Simulation summary

Ga₃Pt₄SiSr₂ (#21), Ge on the Ga site (GeGa) (4-fold site), 1/9 substitution by r2SCAN → N(E) within ~0.4 eV of EF 0.406 states/eV per atom
ZnFePO5 (P-1), neutral Fe vacancy (site 1 of 2), 32-atom cell by PBEsol → net spin magnetic moment per cell 4 Bohr magnetons, maximum atom-resolved spin moment 2.947 Bohr magnetons
F₃MgTl fluoroperovskite by revTPSS → theoretical largest energy gap near the Fermi level 4.075 eV, theoretical electronic gap between occupied and empty levels 4.075 eV
Ag₂Cu₇ (#162) by OFR2 → N(E) within ~0.4 eV of EF 0.302 states/eV per atom
Fe₃Mn (#123), (110) slab, 5.9 Å slab by MEAM (force field) → specific surface energy 2.09 J m-2
AlAs₂Ga₅P₄ (#8), (010) slab, 5.8 Å slab by r2SCAN+D3(BJ)-ATM (remark: doubtful: it includes the strain energy of another functional's geometry) → specific surface energy 0.97 J m-2
Cs₂S₄Sn₂Sr (#12) by PBEsol → isotropic aggregate VS 1.545 km s⁻¹, θD from the mean sound velocity 163.7 K
VNi6Ge6 (P6/mmm) by r2SCAN → theoretical band-gap energy 0.00 eV
Hg3Zn2SeTe4 (Imm2), neutral Zn vacancy (next to 4 Te), 30-atom cell, from the pure elements by r2SCAN → formation energy E_f 2.35 eV
Cu₂V (#139), (100) slab, 8.8 Å slab by PBEsol → theoretical band-gap energy 0.00 eV
Pb2CdS2Se (P1), (010) surface, 8.4 Å film by HISS → valence band maximum below the vacuum level 5.61 eV
HfNbCSn (P-3m1), (11-20) surface, 4.9 Å film by HSE06 → theoretical band-gap energy 0.00 eV
GdInNi₂Pd₂ (#44) by r2SCAN → net spin moment 1.14 Bohr magnetons per atom
F₆SnSr (#225) by PBEsol+D3(BJ) → lowest zone-center optical phonon frequency (negative if imaginary) -51.71 cm⁻¹
TaNbMo2P4 (P3m1) by MACE-MPA-0 (machine-learned potential) → elastic stiffness coefficient c44 158.5 GPa, polycrystalline Poisson's ratio ν (Hill average) 0.252
Sc2RhZn (P4/mmm), (110) surface, 9.1 Å film by r2SCAN → average nearest-neighbor distance 2.736 Å, slab thickness between the outermost nuclei 7.001 Å, shortest interatomic distance 2.631 Å
Sb₄Ta₅ (#87) by LDA → N(E) within ~0.4 eV of EF 0.411 states/eV per atom
NiRuW₂ (#139), (100) slab, 7.6 Å slab by HSE06 → work function 4.59 eV
F₂KNO (#62) by PBEsol → mean atomic volume 15.3 Å³ per atom
Co₂Fe₂Ge, (0001)-oriented slab, thickness t ≈ 12 Å (ordered-cell indices), Mn substitution at the outermost Fe sites by GAM → N(E) within ~0.2 eV of EF 0.743 states/eV per atom, spin polarization P close to the Fermi level -35.72 %, maximum atom-resolved spin moment 3.975 Bohr magnetons
BNi₆Si₂ (#157), neutral B antisite on the Ni site (BNi) (12-fold site), simulation box of 27 atoms by HSE06 → N(E) within ~0.4 eV of EF 0.202 states/eV per atom
BaGa₄Pt₂Rh (#166), (101̄0) slab, 3.7 Å slab by PBEsol → work function 3.83 eV
Ca3Ag3As2Sb (P31m), Zn substituting for Ag, 1 in 18 by MACE-MPA-0 (machine-learned potential) → substitution energy E_sub 0.15 eV
BaCuCrTe3 (P21/m) by r2SCAN+rVV10 → maximum atom-resolved spin moment 3.347 Bohr magnetons